First-principles data

We ran DFT (r2SCAN) on a single interstitial Ir atom in a-HfAl2O5 (charge state +1, ground-state site in each structural model, averaged over models) (remark: this method missed its lab check; a learned potential made the glass) and found that its minimum interatomic distance to Ir is 2.04 Å.